Computed values

With r2SCAN+D3(BJ), we obtain for NbZr3Se5Te3 (space group P3m1, trigonal) a density of states N(E) averaged over approximately EF ± 0.4 eV of 0.406 states/eV per atom.

With r2SCAN+rVV10, we obtain for Ca3V2O7 (space group I4/mmm) a density of states N(E) averaged over approximately EF ± 0.4 eV of 0.292 states/eV per atom.

Calculations on InTi4NiSe8 (space group F-43m, cubic) with optB88-vdW yield a density of states N(E) averaged over approximately EF ± 0.4 eV of 0.632 states/eV per atom, a spin polarization P close to the Fermi level of 30.54 % and a max. atomic spin moment ms of 0.431 μ_B.

Calculations on Ti4Ir2Si3Ge (space group Imma) with r2SCAN+SOC yield a density of states N(E) averaged over approximately EF ± 0.4 eV of 0.496 states/eV per atom.

With DFT (PBEsol), we obtain for Ir5Al7 (space group P3m1) (on the lattice of Ir5Co7) a density of states N(E) averaged over approximately EF ± 0.4 eV of 0.411 states/eV per atom.

Calculations on In4Al2N3P3 (space group P3m1, trigonal) (with the lattice vectors of In4Al2N3As3) with DFT (PBEsol) yield a density of states N(E) averaged over approximately EF ± 0.4 eV of 0.095 states/eV per atom.

Calculations on ordered Cd0.5Hg0.5Se (space group Imma, orthorhombic) with DFT (PBEsol) yield a density of states N(E) averaged over approximately EF ± 0.4 eV of 0.259 states/eV per atom and an E − E(P4/mmm ordering) of 2.796 meV per atom.

Calculations on VMo3S7Se (space group Cm, monoclinic) (-3% strain along [001], no Poisson relaxation) with r2SCAN meta-GGA yield a density of states N(E) averaged over approximately EF ± 0.4 eV of 0.301 states/eV per atom.

With DFT (PBEsol), we obtain for Mn4CoNi15 (space group P4/mmm, tetragonal) a density of states N(E) averaged over approximately EF ± 0.4 eV of 1.124 states/eV per atom, a spin polarization P close to the Fermi level of -12.05 % and a max. atomic spin moment ms of 3.088 μ_B.

Calculations on NbW3S4Se4 (space group Imm2, orthorhombic) with rVV10 yield a density of states N(E) averaged over approximately EF ± 0.4 eV of 0.337 states/eV per atom.

Calculations on Sr3Ca3Pb10 (space group C2) with HSE06 hybrid DFT yield a density of states N(E) averaged over approximately EF ± 0.4 eV of 0.402 states/eV per atom.

Calculations on CaYSe2 (space group P4/mmm) with MGGAC yield a density of states N(E) averaged over approximately EF ± 0.4 eV of 0.287 states/eV per atom.